DFT results

With BLYP, we obtain for Fe2GaIr4Pd2Ti4Zn3 (space group Fmm2) (remark: doubtful: it includes the strain energy of another functional's geometry) an energy of mixing from Ti2FeIr2PdZn2 and Ti2FeIr2PdGa2 in the P-4m2 structure of -4.331 meV/atom.
Calculations on Fe2Ga3Ir4Pd2Ti4Zn (space group Fmm2) with hybrid DFT (HSE06) (remark: doubtful: it includes the strain energy of another functional's geometry) yield an energy of mixing from Ti2FeIr2PdZn2 and Ti2FeIr2PdGa2 in the P-4m2 structure of -73.08 meV/atom.